First-principles data

| crystal | symmetry | system | theory | result |
|---|---|---|---|---|
| tantalum monoxide | P4/nmm | uniaxially strained by +1.2% along [001] | AM05 | average DOS within approximately ±0.2 eV of the Fermi level 0.595 states/eV per atom; average band velocity magnitude at EF 4.302 10⁵ m/s; strain energy 1.442 meV atom⁻¹; uniaxial stress σ (positive in tension) 2.998 GPa |
| In2BAlAs4 | R3m | - | HSE06 | average DOS within approximately ±0.2 eV of the Fermi level 0.028 states/eV per atom |